Calculated properties

r2SCAN+D3(BJ)-ATM+SOC run on ZrHfCSb [#187] finished: DOS near EF (about ±0.2 eV) = 0.455 states/eV per atom
DFT (r2SCAN) run on Ti3SnC2Ge2 [#25] (remark: doubtful: it relaxed to a cell whose proportions differ from the given one's by over 8%) finished: DOS near EF (about ±0.2 eV) = 0.573 states/eV per atom
hybrid DFT (HSE06) run on AlCaBa2 [#123], using the Sr2CaAl cell parameters finished: DOS near EF (about ±0.2 eV) = 0.649 states/eV per atom
hybrid DFT (HSE06) run on CuRu4MoNb2 [#123], using the Nb2MoRu4Ag cell parameters finished: DOS near EF (about ±0.2 eV) = 0.427 states/eV per atom
revTPSS run on TiCr2 [Fd-3m], +3% biaxial strain in the (001) plane, other dimensions held finished: DOS near EF (about ±0.2 eV) = 0.565 states/eV per atom, strain energy per atom = 30.53 meV per atom, mean in-plane stress σ∥ (positive = tensile) = 12.74 GPa
DFT (r2SCAN) run on Au3Ni [#123] finished: DOS near EF (about ±0.2 eV) = 0.569 states/eV per atom, average Fermi velocity = 4.598 10⁵ m/s, direction-averaged ωp = 5.932 eV, in-plane Drude plasma frequency = 5.856 eV, ωp ∥ c = 6.082 eV, direction-averaged ρλ = 10.37 10⁻¹⁶ Ω m²
v2-sregTM run on Cu3AsSe4 [#215] finished: DOS near EF (about ±0.2 eV) = 0.393 states/eV per atom
DFT (r2SCAN) run on HfZrSi [P63/mmc] finished: DOS near EF (about ±0.2 eV) = 0.308 states/eV per atom, direction-averaged ωp = 2.473 eV, in-plane Drude plasma frequency = 1.826 eV, ωp ∥ c = 3.417 eV, direction-averaged ρλ = 35.58 10⁻¹⁶ Ω m², resistivity–mean free path product in the basal plane = 57.24 10⁻¹⁶ Ω m²
r2SCAN+D3(BJ) run on HgMg3O4 [#25] finished: DOS near EF (about ±0.2 eV) = 0.016 states/eV per atom
WC run on CaCuP [P63/mmc] finished: DOS near EF (about ±0.2 eV) = 0.145 states/eV per atom
DFT (r2SCAN) run on SiSn [P3m1], -1.2% biaxial strain in the (10-10) plane finished: DOS near EF (about ±0.2 eV) = 0.144 states/eV per atom, strain energy per atom = 2.721 meV per atom, mean in-plane stress σ∥ (positive = tensile) = -1.398 GPa
DFT (r2SCAN) run on Rh5Ag2 [#139] finished: DOS near EF (about ±0.2 eV) = 1.117 states/eV per atom
HSE12s run on MoHfS3Te [#156], at p = 1 GPa finished: DOS near EF (about ±0.2 eV) = 0.404 states/eV per atom
DFT-PBEsol run on NbCoPd [Imm2] finished: DOS near EF (about ±0.2 eV) = 0.692 states/eV per atom, average Fermi velocity = 2.963 10⁵ m/s, shear modulus (VRH average) = 56.56 GPa, polycrystalline Young's modulus (Hill) = 155.9 GPa, Poisson's ratio (Hill) = 0.378, longitudinal sound speed in the polycrystalline material = 5.341 km/s
DFT (r2SCAN) run on ZrTaSi [I4/mmm], +4.5% shear strain between [001] and [100] finished: DOS near EF (about ±0.2 eV) = 0.481 states/eV per atom, strain energy per atom = 10.52 meV per atom, shearing stress (τ) = 4.115 GPa
BLYP run on AgCu3Nb6 [#38], (010)-plane biaxial strain: -2.25% finished: DOS near EF (about ±0.2 eV) = 0.587 states/eV per atom